Calculated properties

Within r2SCAN, MgGa2Se4 (P-42m) (remark: doubtful) is found to have a reciprocal of the direction-averaged inverse hole effective mass of 0.847 m₀.
Within PBEsol, Sc4InYN6 (C2/m, #12) is found to have a reciprocal of the direction-averaged inverse hole effective mass of 0.469 m₀, a Hill shear modulus of 132.6 GPa, a Young's modulus (Voigt–Reuss–Hill average) of 324.7 GPa, a Poisson's ratio from the Hill-averaged bulk and shear moduli of 0.224 and an isotropic aggregate V_P of 8.292 km/s.
Within r2SCAN, Cd2Zn2STe3 (Amm2, #38) is found to have a reciprocal of the direction-averaged inverse hole effective mass of 0.241 m₀.
Within WC, ZrAuGa (F-43m, #216) is found to have a reciprocal of the direction-averaged inverse hole effective mass of 0.258 m₀.
Zn2In3GaO8 (R-3m) was studied in EV93 (remark: doubtful), where its reciprocal of the direction-averaged inverse hole effective mass equals 1.556 m₀.
Within r²SCAN+SOC, Li3Lu2ScPt3Si3 (Imm2, #44) (remark: doubtful) is found to have a reciprocal of the direction-averaged inverse hole effective mass of 0.353 m₀.
CsAlS2 (Ama2, #40) was studied in PBEsol (remark: doubtful), where its reciprocal of the direction-averaged inverse hole effective mass equals 2.874 m₀.
Within r²SCAN+rVV10+SOC, SrGeBr6 (Fm-3m, #225) is found to have a reciprocal of the direction-averaged inverse hole effective mass of 1.571 m₀.
Within SCAN+rVV10, Ca3BPO3 (P6_3/mmc, #194) (remark: doubtful) is found to have a reciprocal of the direction-averaged inverse hole effective mass of 1.542 m₀.
Within PBEsol, Cs2RbInI4 (P2/m, #10) (remark: doubtful) is found to have a reciprocal of the direction-averaged inverse hole effective mass of 1.256 m₀.
Pb4SSe2Te (R3m, #160) was studied in r2SCAN, where its reciprocal of the direction-averaged inverse hole effective mass equals 0.679 m₀.
Within vdW-DF3-opt1, ordered Hf0.75Zr0.25O2 (P2/m, #10) is found to have a reciprocal of the direction-averaged inverse hole effective mass of 1.957 m₀.
LiAcPb2Se4 (I4/mmm, #139) was studied in PBEsol, where its reciprocal of the direction-averaged inverse hole effective mass equals 0.112 m₀, its Hill shear modulus equals 24.47 GPa, its Young's modulus (Voigt–Reuss–Hill average) equals 62.90 GPa, its second-order elastic constant C11 equals 129.6 GPa and its second-order elastic constant C12 equals 14.44 GPa.
Within r2SCAN, CdZn4S4Te (R3m, #160) is found to have a reciprocal of the direction-averaged inverse hole effective mass of 0.320 m₀.
Within r2SCAN, ordered Hf0.5Ti0.5Se2 (Pmn2_1, #31) is found to have a reciprocal of the direction-averaged inverse hole effective mass of 0.960 m₀.
Within r2SCAN, Be2PN3 (Cmc2_1, #36) is found to have a reciprocal of the direction-averaged inverse hole effective mass of 0.963 m₀.